First-principles data

compound & space group & method & Θ$_D$ (elastic) [K] \\
\hline
Fr$_2$Ag$_2$TiTe$_4$ & C222 & PBEsol & 140.1 \\
Ti$_2$CAs & R3m & SevenNet-0 (machine-learned potential) & 444.9 \\
ordered Cs$_2$MgSn$_{0.5}$Si$_{0.5}$ & Amm2 & LC-ωPBE+SOC & 121.2 \\
Li4CaN2 & I41/amd & PBEsol & 634.6 \\
Cd3Be2Se2Te3 & R3m & PBEsol & 198.6 \\
TlMgInCl$_6$ & P312 & PBEsol & 166.1 \\
KCa2TaO5 & Immm & HSE06 & 486.3 \\
Zr$_2$CSi & Pmc2$_1$ & PBEsol & 515.0 \\
PdZn2 & P4/mmm & PET-MAD-S 1.6 (machine-learned potential) & 296.6 \\
MoPtNi$_2$ & I$\bar{4}$m2 & PBEsol & 408.8 \\
CoNi$_3$Cu$_2$In$_2$ & Fmmm & PET-OMat-S (machine-learned potential) & 360.6 \\
lanthanum orthoantimonate (LaSbO$_4$) & I4$_1$/a & PBEsol & 295.8 \\
ordered ThSi$_{0.25}$Ge$_{0.75}$Se & C2/m & MACE-MPA-0 (machine-learned potential) & 281.8 \\
SrH$_4$O$_2$BrCl & Cm & r2SCAN & 177.0 \\
YScInN$_3$ & P2/m & PBEsol & 585.8 \\
Ti$_2$V$_2$C$_3$N & Cmmm & PBEsol & 956.4 \\
Ti6Al3CN2 & C2/m & PBEsol & 677.0 \\
In$_2$GaSb$_3$ & Cmc2$_1$ & PET-MAD-S 1.6 (machine-learned potential) & 208.4 \\
Ag$_2$PtPd & P4/mmm & PBEsol & 253.4 \\
Zn$_2$Si & Immm & PBEsol & 215.8 \\
Ca2Rh3Ni2B4 & Fmmm & PBEsol & 502.0 \\
ordered In$_{0.2}$Al$_{0.8}$N & Imm2 & PET-OMat-S (machine-learned potential) & 730.5 \\
V2Fe & Fddd & r2SCAN & 477.1 \\
CaLaZnNbO$_6$ & P1 & HSE06 & 457.0 \\
ScZn$_3$InO$_6$ & R3m & PBEsol & 431.6 \\
ordered ZnS$_{0.4}$Se$_{0.2}$Te$_{0.4}$ & R3m & PBEsol & 268.8 \\
Al$_2$BiSbTe$_4$ & P2/m & PBEsol & 180.0 \\
ordered Li$_{0.5}$Na$_{0.5}$NbO$_3$ & Pmm2 & PBEsol & 567.9 \\
MgZn$_2$S$_2$Te & P3m1 & PBEsol & 282.1 \\
Ti$_2$GaN & R3m & PBEsol & 630.0 \\
ordered In$_{0.2}$Ga$_{0.2}$Al$_{0.6}$P & Imm2 & GFN1-xTB (tight binding) & 391.0 \\
ZrCoSi2 & R-3m & PBEsol & 553.9 \\